Calculated properties

When Si-Si bond cleavage in Si(SiH3)(OH)2-SiH3 (a cluster model of silicon) by HF2⁻ in aqueous solution (1 M etchant, 4 more waters treated explicitly, associative channel) is calculated with ωB97M-V/SMD//B3LYP-D4 (remark: this method missed its lab check; in ωB97M-V/SMD it lies below a neighboring minimum, so is no barrier from that side), the ΔG(isolated reactants → TS4 with 3 H transfers) at 25 °C is 30.8 kJ/mol.
When Si-N bond scission by aqueous HF in SiF3-N(SiH3)2 (a model cluster for Si3N4) (1 extra explicit H2O, etchant concentration 1 mol/L, stepwise via adduct) is calculated with DLPNO-CCSD(T)/CBS//B3LYP-D4 plus ωB97M-V/SMD solvation (remark: this method missed its lab check; no saddle was found, so a constrained structure stands in for it), the G(TS4) − G(separated reactants) for Si-N cleavage at 25 °C is 5.0 kJ/mol.
We ran LC-ωPBE-D3(BJ)/SMD//B3LYP-D4 on the silicon nitride wet-etch step in which aqueous F⁻ with NH4⁺ breaks the Si-N bond of the model cluster Si(NHSiH3)2(NH2)-NHSiH3 (associative mechanism, 3 additional explicit waters, preformed etchant complex at 1 mol/L) (remark: this method missed its lab check) and found that its G(TS4) − G(separated reactants) for Si-N cleavage at 25 °C is 37.5 kJ/mol and its Gibbs free energy of the product complex relative to the separated reactants at 25 °C is -28.2 kJ/mol.
We ran r2SCAN-D4/SMD//B3LYP-D4 on hydrolytic cleavage of the silicon–nitrogen bond of the SiBN model compound Si(NH2)3-NHBH2 facilitated by aqueous H3PO4 (1 M etchant, 3 more waters treated explicitly, associative channel) (remark: this method missed its lab check) and found that its Gibbs energy of the fourth transition state relative to the separated reactants, Si-O forms and H transfer, 25 °C is -24.8 kJ/mol, its Gibbs free energy change from the separated reactants to the fourth intermediate (an adduct) at 25 °C is -95.8 kJ/mol, its Gibbs energy change from the isolated reactants to the fifth transition state (H transfer) at 25 °C is -31.3 kJ/mol, its ΔG for forming the fifth intermediate, an adduct, from the separate reactants at 25 °C is -30.4 kJ/mol, its ΔG(TS6, Si–N cleavage) vs. separated reactants at 25 °C is -18.7 kJ/mol and its Gibbs free energy of the product complex relative to the separated reactants at 25 °C is -133.4 kJ/mol.